Simulation summary

Compound & Space group & System & Method & Remark & Result \\
\hline
(0001) Hf3Al4C6 surface & R-3m, no. 166 & - & DFT (PBEsol) & - & work function φ 4.12 eV \\
Cr3GaN & P-4m2, no. 115 & - & r2SCAN meta-GGA & - & magnetic moment 0.00 Bohr magnetons per atom \\
CNGS (Ca3Ga3NbSi2O14) & - & - & HSE06, of the electrons alone, at long wavelengths & - & optical refractive index 1.787; linear birefringence 0.071 \\
Rh5Ge3 & Pbam & (101) surface & r2SCAN meta-GGA & - & work function φ 4.51 eV \\
HfZr3N & Pmn2_1, no. 31 & neutral nitrogen vacancy & r2SCAN meta-GGA & - & E_f(VX) for the most electronegative element X 4.32 eV; ΔM_tot per vacancy 0.00 μB \\
MgVO3 & Cmcm, no. 63 & ion: Cu, by: interstitial, directions: 1 & a search for hops corrected in HSE06 (with a learned potential, which alone relaxed some or all structures) & here with no correction for the supercell's size & HSE06 migration barrier of interstitial Cu along the lowest-energy path 0.182 eV \\
Mn2TiSe4 & Cm, no. 8 & - & r2SCAN meta-GGA & - & elongation of the Wulff polyhedron 1.15; flatness of the minimum-surface-energy crystal shape 1.322; fraction of the Wulff shape covered by the predominant {hkl} family 42 %; ⟨γ⟩_Wulff 0.35 J/m²; energy of formation of a 5 nm nanocrystal -0.981 eV atom⁻¹; equilibrium morphology sphericity 0.84 \\
NiBi2 & C2/m, no. 12 & - & r2SCAN+rVV10 & - & elongation of the Wulff polyhedron 2.07; flatness of the minimum-surface-energy crystal shape 1.134; fraction of the Wulff shape covered by the predominant {hkl} family 27 %; ⟨γ⟩_Wulff 0.51 J/m²; energy of formation of a 5 nm nanocrystal 0.105 eV atom⁻¹; equilibrium morphology sphericity 0.86 \\
(132) CaY5Ag6 surface & Cmmm, no. 65 & - & r2SCAN meta-GGA & - & work function φ 3.24 eV \\
(130) TiSnO3 surface & I4/m, no. 87 & - & r2SCAN meta-GGA & - & specific surface energy 0.28 J/m² \\
(01-12) MgCd3(CO3)4 surface & R-3, no. 148 & - & r2SCAN+rVV10 & - & specific surface energy 0.89 J/m² \\
Sc6FeTe2 & P-62m, no. 189 & - & r2SCAN meta-GGA & - & K0 71 GPa \\